With HSE06, we obtain for Mn substituting for Au (site 2 of 2) in TlAu3O6 (C2/m) (1 in 9) (remark: doubtful: it includes the strain energy of another functional's geometry) a ΔE_sub of -4.19 eV.
With LAK, we obtain for a neutral Cd vacancy in MgCdZn2O4 (I-42m) (32-atom cell, from the pure elements) (remark: doubtful: it includes the strain energy of another functional's geometry) a formation enthalpy of 5.02 eV.
Calculations on Sn₅Co₂Lu₄ (C2/m) with SCAN+rVV10 yield a density of states N(E) averaged over approximately E_F ± 0.4 eV of 0.553 states/eV per atom.
Calculations on Mn substituting for Sb in Ag2SnSbTe4 (P2/m) (1 in 4) with SevenNet-0 (machine-learned potential) yield a ΔE_sub of 0.11 eV.
Calculations on NiAl₇Cu₄O₁₆ (C222₁) (dopant pair: middle) with r²SCAN+rVV10 (remark: doubtful: it includes the strain energy of another functional's geometry) yield an E_int of the pair (< 0 for attraction) of 0.345 eV.
With r2SCAN, we obtain for a neutral Al vacancy (next to 8 Al and 4 Ta) in Ta4Al5 (I4/mmm) (27-atom cell, Ta-rich) a formation enthalpy of 1.41 eV.
Calculations on a neutral Sb vacancy (site 2 of 2) in Cs4Sb2O5 (Cm) (44-atom cell) with DD-RSH-CAM (remark: doubtful) yield a calculated largest gap near E_F of 2.512 eV.
Calculations on a neutral vacancy on the Ir sublattice (V_Ir) (6-fold site) in Ni₅Ir₃Si₈ (Cm) (32-atom supercell) with HSE06 yield a density of states N(E) averaged over approximately E_F ± 0.4 eV of 0.166 states/eV per atom.
With PBEsol, we obtain for the (11-20) surface of V2Ru3Ge2 (R3m) (10.4 Å film) a density of states N(E) averaged over approximately E_F ± 0.2 eV of 0.612 states/eV per atom.
With OFR2, we obtain for substitutional Zr on the Ta site (Zr_Ta) in Co₅RuTa₂ (Cmmm) (1/8 substitution) (remark: doubtful: it includes the strain energy of another functional's geometry) a ΔE_sub of 0.33 eV.
With LDA, we obtain for a neutral Ga-on-Al antisite (site 3 of 3) in In2Ga2Al3As7 (Cm) (56-atom cell) a calculated energy gap between occupied and unoccupied states of 0.126 eV.
With MEAM (force field), we obtain for Co₄Mn (P-1) a V/N of 11.2 Å³ per atom.
Calculations on substitutional As on the Se site (As_Se) (site 4 of 5) in Sn₄HfSe₁₀ (C2/m) (1/20 substitution) with HSE06+D3(BJ) yield a ΔE_sub of 1.86 eV.
Calculations on Ca substituting for La in La2Ru3Fe (R-3m) (1 in 8) with r2SCAN yield a density of states N(E) averaged over approximately E_F ± 0.4 eV of 0.924 states/eV per atom, a spin polarization P close to the Fermi level of -19.12 %, a total spin magnetic moment of the cell of 10.09 Bohr magnetons and a largest on-site spin moment of 2.833 Bohr magnetons.
With LDA, we obtain for a neutral Zr antisite on the Sn site (Zr_Sn) (site 1 of 4) in Sn₅AlMn₆Zr (P-6m2) (39-atom supercell, referenced to the pure elements) (remark: doubtful: it includes the strain energy of another functional's geometry) a formation enthalpy of -0.09 eV.
Calculations on ordered Cd₀.₂₅Zn₀.₇₅S (Cm) with PET-MAD-S 1.6 (machine-learned potential) yield a formation enthalpy of -0.95 eV/atom.